Task: estimate the PET-OMat-S (machine-learned potential) result for SnZn3Se4 [P4/mmm].
Answer: volume 21.6 Å³/atom

Q: What does DFT (PBE) give for Ga4P3Bi [P-4m2] (remark: doubtful)?
A: The density of states within about 0.2 eV of the Fermi level is 0.031 states/eV per atom.

Task: estimate the DFT (PBE) result for purple plague (Al2Au) (+1.6% [001] uniaxial strain, lateral dimensions fixed).
Answer: mean distance to the nearest neighbour 2.637 Å, shortest distance from Al to its first shell of neighbours 2.637 Å and longest distance from Al to its first shell of neighbours 2.637 Å

Task: estimate the MACE-MPA-0 (machine-learned potential) result for cubic Sr2RuSnO6 (strontium ruthenium tin oxide) [Fm-3m, no. 225].
Answer: shear modulus (Hill average) 69.90 GPa, Young's modulus (Hill average) 180.7 GPa, elastic constant C11 257.0 GPa, elastic constant C12 88.78 GPa, elastic constant C44 61.76 GPa and Poisson's ratio (Hill average) 0.292